Relaxed structures from a DFT study of the aqueous cleavage of the Hf-O bond of Hf(OH)3-OHf(OH)3 (a cluster model of HfO2) by HF; 2 further explicit waters

They can include metastable forms and fragments. Learned potentials proposed many of the starting structures.

The reactants' complex (1 F, 11 H, 2 Hf and 9 O atoms, singlet), relaxed in B3LYP-D4 in a continuum of water:
23
pbc="F F F"
O -0.442 2.579 -0.902
Hf -1.6 0.636 -0.865
O -2.303 -1.285 -0.482
O -2.287 0.888 -2.729
O 0.232 -0.094 -0.581
Hf 1.383 -1.206 0.557
O 1.372 -1.33 2.555
O 2.682 -2.496 -0.234
O -0.343 -2.608 0.466
F 1.871 2.693 0.006
O 2.732 0.509 0.578
O -2.857 1.535 0.422
H 0.509 2.643 -0.523
H -1.211 -2.165 0.13
H -1.826 0.618 -3.536
H -0.89 3.422 -0.733
H 2.826 -2.645 -1.18
H -0.558 -3.183 1.216
H 0.773 -0.869 3.158
H -3.217 -1.467 -0.226
H 2.376 1.477 0.34
H 3.454 0.584 1.221
H -2.676 1.765 1.344

The products' complex (1 F, 11 H, 2 Hf and 9 O atoms, singlet), relaxed in B3LYP-D4 in a continuum of water:
23
pbc="F F F"
O -0.75 3.61 0.915
Hf -1.084 1.639 1.017
O -1.471 -0.601 1.152
O -2.415 1.761 2.511
O -1.546 1.362 -0.932
Hf 1.053 -1.465 -1.705
O -0.34 -2.304 -0.462
O 2.824 -2.337 -2.105
O 0.791 0.45 -2.153
F 0.217 -2.268 -3.328
O 1.982 -0.786 0.216
O 0.833 1.104 1.522
H -0.269 4.125 0.255
H -1.478 -1 2.036
H -3.032 1.057 2.755
H -1.038 -1.273 0.529
H 3.652 -2.051 -1.693
H -0.024 0.872 -1.788
H -0.992 -2.927 -0.817
H -2.203 0.712 -1.221
H 1.534 -0.04 0.755
H 2.288 -1.456 0.848
H 1.468 1.816 1.694

An intermediate (1 F, 11 H, 2 Hf and 9 O atoms, singlet), relaxed in B3LYP-D4 in a continuum of water:
23
pbc="F F F"
O -3.405 -0.001 0.513
Hf -1.748 0.982 -0.095
O -0.488 1.846 1.282
O -2.704 2.641 -0.551
O -0.595 -0.83 0.395
Hf 1.46 -1.467 0.299
O 1.767 0.604 1.18
O 1.506 -2.284 2.124
O 1.097 -3.185 -0.659
F 3.435 -1.329 -0.029
O 1.363 -0.333 -1.672
O -1.001 0.651 -1.983
H -3.383 -0.906 0.855
H -0.487 2.809 1.376
H -3.123 3.469 -0.798
H 0.926 1.175 1.252
H 1.677 -1.864 2.978
H 1.01 -3.352 -1.607
H 2.468 1.17 0.823
H -1.158 -1.547 0.726
H 2.048 0.326 -1.864
H 0.466 0.096 -1.883
H -1.132 1.329 -2.662

An intermediate (1 F, 11 H, 2 Hf and 9 O atoms, singlet), relaxed in B3LYP-D4 in a continuum of water:
23
pbc="F F F"
O -3.562 -1.618 0.377
Hf -2.222 -0.16 -0.048
O -3.343 0.695 -1.49
O -1.737 1.56 0.962
O -0.6 -0.571 -1.101
Hf 1.352 -0.222 -0.892
O 0.776 1.822 0.076
O 2.121 -1.883 -1.738
O 1.41 -0.9 1.058
F 1.722 0.974 -2.473
O 3.476 0.582 -0.341
O -1.096 -1.113 1.766
H -3.462 -2.311 1.045
H -4.306 0.769 -1.533
H -1.756 1.615 1.929
H 0.846 2.607 -0.489
H 2.377 -1.971 -2.665
H 2.051 -0.659 1.74
H -0.154 1.827 0.455
H -0.098 -1.063 1.595
H 3.797 1.39 -0.775
H 3.702 0.675 0.599
H -1.294 -2.045 1.943
